Simulation summary

We ran transition-state theory on rev-vdW-DF2//r2SCAN+rVV10 on the reaction HfCl4 → HfCl3* + Cl* at a full inhibitor layer of dichlorodimethylsilane (bound by SiMe2Cl2 + H* → SiC2H6Cl* + HCl; 3.3 per nm²) on a-HfO2 with a surface OH coverage of 6.7 per nm² (in-plane cell area 1.19 nm², pressure of the gas 10 Pa) (remark: not checked against measurements; an unconfirmed saddle; one patch of a glass that a learned potential made; with estimated vibrations) and found that its decadic logarithm of the rate coefficient in s⁻¹ for reaction out of the adsorbed state at 250 °C is -9.3.